Calculated properties

MgZn7Se8 (F-43m), Pd on Mg's site, an ordered alloy
functional: DFT-r2SCAN
closest palladium–selenium distance, charge state 0: 2.51 Å
off-center distance of the Pd dopant, charge state 0: 0.13 Å
closest palladium–selenium distance, charge state -1: 2.50 Å
off-center distance of the Pd dopant, charge state -1: 0.08 Å